Zn2BaP2 (P-3m1), temperature: 300, grain: 50 by Boltzmann equation in PET-MAD (on a structure that the potential relaxed and DFT didn't) → Λ at κ_cum/κ_L = 0.5 (MLP-based phonon BTE, 300 K) 43.2 nm, orientationally averaged lattice thermal conductivity κ_lat with grain-boundary scattering (d = 50 nm, T = 300 K, ML potential, BTE) 3.5 W/m·K
SrTiB2O6 (R-3), temperature: 300 by Boltzmann equation in PET-MAD (on a structure that the potential relaxed and DFT didn't) → Λ at κ_cum/κ_L = 0.5 (MLP-based phonon BTE, 300 K) 16.0 nm
MgAs2O6 (P-31m), temperature: 300 by Boltzmann equation in PET-MAD (on a structure that the potential relaxed and DFT didn't) → Λ at κ_cum/κ_L = 0.5 (MLP-based phonon BTE, 300 K) 40.2 nm
SrTe2 (I4/mcm), temperature: 300 by Boltzmann equation in PET-MAD (on a structure that the potential relaxed and DFT didn't) → Λ at κ_cum/κ_L = 0.5 (MLP-based phonon BTE, 300 K) 18.1 nm
NiLi2F6 (P-31m), temperature: 300 by Boltzmann equation in PET-MAD (on a structure that the potential relaxed and DFT didn't) → Λ at κ_cum/κ_L = 0.5 (MLP-based phonon BTE, 300 K) 7.4 nm
ordered Ge0.5Si0.5 (F-43m), temperature: 300 by Boltzmann equation in PET-OMAD (on a structure that the potential relaxed and DFT didn't) → Λ at κ_cum/κ_L = 0.5 (MLP-based phonon BTE, 300 K) 843.6 nm
Zn2CaAs2 (P-3m1), temperature: 300, grain: 50 by Boltzmann equation in PET-MAD (on a structure that the potential relaxed and DFT didn't) → Λ at κ_cum/κ_L = 0.5 (MLP-based phonon BTE, 300 K) 35.0 nm, orientationally averaged lattice thermal conductivity κ_lat with grain-boundary scattering (d = 50 nm, T = 300 K, ML potential, BTE) 2.5 W/m·K
CuK2P (Cmcm), temperature: 300 by Boltzmann equation in PET-OMAD (on a structure that the potential relaxed and DFT didn't) → Λ at κ_cum/κ_L = 0.5 (MLP-based phonon BTE, 300 K) 9.5 nm